First-principles data

the gas-phase reaction Rh(MeCp)(cod) → Rh(cod) + MeCp, cod: 1,5-cyclooctadiene
functional: a collision-limit estimate on ωB97M-V//PBE0-D3(BJ)
remark: not checked against measurements; unsure, as CCSD(T) disagrees
log10 of an upper bound on the high-pressure rate constant in s⁻¹ (200 °C): -21.1
log10 of an upper bound on the high-pressure rate constant in s⁻¹ (300 °C): -13.7
log10 of an upper bound on the high-pressure rate constant in s⁻¹ (400 °C): -8.5

the gas-phase reaction IrCp(CO)2 → IrCp(CO) + CO
functional: a collision-limit estimate on PBE0-D3(BJ)
remark: not checked against measurements; a ground state's spin is unsure
log10 of an upper bound on the high-pressure rate constant in s⁻¹ (200 °C): -14.3
log10 of an upper bound on the high-pressure rate constant in s⁻¹ (300 °C): -8.6
log10 of an upper bound on the high-pressure rate constant in s⁻¹ (400 °C): -4.5